Simulation summary

Compound; Space group; Theory; Remark; Magnetic moment [μB per atom]
ordered SrSe0.5S0.5; R-3m, rhombohedral; r²SCAN+rVV10; -; 0.00
N2TeTh2; P-3m1, trigonal; GGA-PBE; -; 0.00
NbV5Ge2C; Amm2; r²SCAN; -; 0.08
Tl2PbCdTe4; I-42m; r²SCAN+rVV10; -; 0.00
Ag3O4V; R3m, rhombohedral; r²SCAN; -; 0.00
Fe6Na3O10; C2/c, monoclinic; r²SCAN+U; -; 1.11
ordered Ge0.5Si0.5C; I-42d, tetragonal; r²SCAN; -; 0.00
Li3TbBi2; P-3m1; r²SCAN; 4f moments left out; 0.00
CdO6Pb2W; C2, monoclinic; r²SCAN; -; 0.00
cryolite-type F6InNa3; -; GGA-PBE; -; 0.00
As2BrCl6K; Cmc21, orthorhombic; r²SCAN+rVV10; -; 0.00
AuKTe2; P4/mbm, tetragonal; r²SCAN; -; 0.00